Simulation summary

Formula	System	Functional	Remark	¹⁷O NMR quadrupolar coupling parameter C_Q [MHz]
a-InGaZnO4 (cooling rate 3 K/ps)	O atom (bonded to 1 In, 1 Ga and 1 Zn; 2.54 Å from the defect) at interstitial H (charge -1; as H on metal; nearest metals Zn at 1.7 Å, In at 1.8 Å, In at 2.8 Å, Ga at 3.3 Å and Zn at 3.5 Å)	HSE06 on r²SCAN geometries	such values missed their lab check; a learned potential made the glass; usually not the lowest form at this charge	5.79